DFT results

[r²SCAN] Nb2Cu3Ga (P63/mmc), (10-10) surface: work function = 3.94 eV
[r2SCAN+rVV10] cubic BaZrO3 (Pm-3m): density-of-states mass of the electrons = 1.51 mₑ, density-of-states mass of the holes = 6.68 mₑ, electrons' least distance to the next band, among the states near their edge = 0.00 eV, electron mass in the lightest direction = 0.55 mₑ, electron mass in the heaviest direction = 0.55 mₑ, distance from the electrons' edge to the other spin's = 0.00 eV
[r2SCAN+U] Cr2O13V4 (P2_1/c): formation energy = -2.36 eV per atom
[r2SCAN+rVV10] CuMg2GaS4 (Pmn21), (120) surface: surface energy = 0.69 J/m²
[r2SCAN+rVV10] K2Se2O7 (C2/c), (100) surface: surface energy = 0.25 J/m²
[HSE06] Cu8O40RuTi15 (P1): computed band gap = 2.19 eV
[HSE06] Ag2CuTaTe4 (P-42m): computed least direct gap = 2.23 eV, computed band gap with spin-orbit coupling = 1.65 eV
[HSE06+D3] BiIn15S48Sc16 (P1): formation energy = -1.40 eV per atom